Calculated properties

[r2SCAN] SrPbAlTaO6 [F-43m]: mean κ_lat (T = 300 K) = 4.403 W/(m K), mean κ_lat of the monoisotopic crystal at T = 300 K = 4.409 W/(m K)
[vdW-DF-cx] Cu2ZnSnSe4 (copper zinc tin selenide) [I-42m]: calculated band gap = 0.00 eV [expt.: Cu2ZnSnSe4 (I-4): band gap = 1.05 eV (single crystal, electrolyte electroreflectance)]
[HSE06] CsSbO2 [C2/c], on the lattice of RbSbO2: calculated band gap = 3.38 eV
[PET-MAD-S 1.6+D3(BJ) (machine-learned potential)] half-Heusler ScRhTe, +0.75% biaxial strain in the (001) plane (remark: without LO-TO splitting): highest Γ-point phonon frequency = 227 cm^-1
[MACE-MPA-0 (machine-learned potential)] WNi8 [I4/mmm]: lowest zone-center optical phonon frequency (negative if imaginary) = 124.2 cm^-1
[PET-OMat-S (machine-learned potential)] HfZr2Co3Zn3In3 [Imm2]: V/N = 16.5 A^3/atom
[HSE06] ScCu2NiB [P4/mmm]: lowest zone-center optical phonon frequency (negative if imaginary) = -104.8 cm^-1
[PBEsol] AuCu2Zn [P4/mmm]: Θ_D (elastic) = 272.6 K
[PBEsol] CoMoN2 [P63/mmc]: lowest zone-center optical phonon frequency (negative if imaginary) = 43.09 cm^-1
[r2SCAN] Y2CuAgSn [Pm]: ρ_calc = 6.903 g/cm^3, ⟨d_NN⟩ = 2.804 Å, average bond length from Cu to its 9 closest atoms = 2.909 Å, average bond length from Ag to its 9 closest atoms = 2.927 Å
[WC] ZrVN2 [Pmma], on the lattice of ZrTiN2: net magnetization = 0.17 μB/atom
[r2SCAN] LaAuSe2 [C2/m], -1% biaxial strain in the (001) plane: d_max from Se to its first coordination shell = 2.418 Å, ε_zz (z normal to the (001) plane) = 0.916 %